Simulation summary

[PBEsol] MgPb3S2SeTe (I4mm) (remark: doubtful: the cell and its end members may not have kept one structure): energy of mixing ΔE_mix (reference states: Pb4S2SeTe and Mg4S2SeTe, both in space group P4mm) = 38.84 meV atom⁻¹